{"compound": "trigonal GaVTiN", "space_group": "P-3m1", "method": "r2SCAN", "states at the Fermi level [per eV per atom]": 0.45}
{"compound": "Zr4InAl", "space_group": "C2/m", "method": "r2SCAN", "states at the Fermi level [per eV per atom]": 0.57}
{"compound": "orthorhombic AgPd4Fe", "space_group": "Pmmm", "method": "r2SCAN", "states at the Fermi level [per eV per atom]": 0.50}
{"compound": "monoclinic Ag4Ca2Sr3", "space_group": "C2/m", "method": "r2SCAN", "states at the Fermi level [per eV per atom]": 0.66}
{"compound": "monoclinic Sb5Se5S2", "space_group": "C2/m", "method": "r2SCAN+rVV10", "states at the Fermi level [per eV per atom]": 0.19}
{"compound": "orthorhombic Ag5Pd6S", "space_group": "Immm", "method": "r2SCAN", "states at the Fermi level [per eV per atom]": 0.33}
{"compound": "orthorhombic Ir6CoCr5", "space_group": "Immm", "method": "r2SCAN", "states at the Fermi level [per eV per atom]": 0.77}
{"compound": "YSc2Rh9", "space_group": "R-3m", "method": "r2SCAN", "states at the Fermi level [per eV per atom]": 0.91}
{"compound": "tetragonal Ir12Fe3V", "space_group": "P4/mmm", "method": "r2SCAN", "states at the Fermi level [per eV per atom]": 0.83}
{"compound": "Sr2Pd4Ga3Sb", "space_group": "P-4m2", "method": "r2SCAN", "states at the Fermi level [per eV per atom]": 0.37}
{"compound": "tetragonal GaCo2Y3", "space_group": "P4/mmm", "method": "r2SCAN", "states at the Fermi level [per eV per atom]": 0.42}
{"compound": "Zr4Cu3P8", "space_group": "P-4m2", "method": "r2SCAN", "states at the Fermi level [per eV per atom]": 0.26}
{"compound": "hexagonal Al5GaBa5", "space_group": "P-6m2", "method": "r2SCAN", "states at the Fermi level [per eV per atom]": 0.49}
{"compound": "CdI2-type hafnium ditelluride", "method": "r2SCAN+rVV10", "states at the Fermi level [per eV per atom]": 0.12}
{"compound": "filled skutterudite Fe4TbP12", "method": "r2SCAN", "states at the Fermi level [per eV per atom]": 0.37}
{"compound": "orthorhombic Sc2YO4", "space_group": "Cmcm", "method": "r2SCAN", "states at the Fermi level [per eV per atom]": 0.14}
{"compound": "tetragonal Ni4HoP2", "space_group": "P42/mnm", "method": "r2SCAN", "states at the Fermi level [per eV per atom]": 0.70}
{"compound": "monoclinic Cu2Y4S", "space_group": "C2/m", "method": "r2SCAN", "states at the Fermi level [per eV per atom]": 0.62}
{"compound": "tetragonal RhYLa2Ca", "space_group": "P4/mmm", "method": "r2SCAN", "states at the Fermi level [per eV per atom]": 1.34}
{"compound": "cubic AlV6As", "space_group": "Pm-3", "method": "r2SCAN", "states at the Fermi level [per eV per atom]": 1.24}
{"compound": "rhombohedral tellurium", "space_group": "R-3m", "method": "r2SCAN+rVV10", "states at the Fermi level [per eV per atom]": 0.54}
{"compound": "rhombohedral NbTa3Ca3N8", "space_group": "R-3m", "method": "r2SCAN", "states at the Fermi level [per eV per atom]": 0.22}
{"compound": "tetragonal CuSrGe", "space_group": "I41md", "method": "r2SCAN", "states at the Fermi level [per eV per atom]": 0.42}
{"compound": "monoclinic PtK3P2", "space_group": "C2/c", "method": "r2SCAN+rVV10", "states at the Fermi level [per eV per atom]": 0.13}
{"compound": "orthorhombic Au4La3Si4", "space_group": "Immm", "method": "r2SCAN", "states at the Fermi level [per eV per atom]": 0.36}
{"compound": "tetragonal In4RhSc5", "space_group": "P4/mmm", "method": "r2SCAN", "states at the Fermi level [per eV per atom]": 0.52}
{"compound": "monoclinic CePb2Cs3Se6", "space_group": "C2/m", "method": "r2SCAN+rVV10", "states at the Fermi level [per eV per atom]": 0.56}
{"compound": "TbPd2Ge", "space_group": "Pnma", "method": "r2SCAN", "states at the Fermi level [per eV per atom]": 0.33}
{"compound": "monoclinic AlMn6CaGe5", "space_group": "Cm", "method": "r2SCAN", "states at the Fermi level [per eV per atom]": 0.40}
{"compound": "orthorhombic SnTi2Hf3", "space_group": "Cmmm", "method": "r2SCAN", "states at the Fermi level [per eV per atom]": 0.54}
{"compound": "LaRhSi2", "space_group": "Cmcm", "method": "r2SCAN", "states at the Fermi level [per eV per atom]": 0.48}
{"compound": "orthorhombic CoMnB2", "space_group": "Amm2", "method": "r2SCAN", "states at the Fermi level [per eV per atom]": 0.40}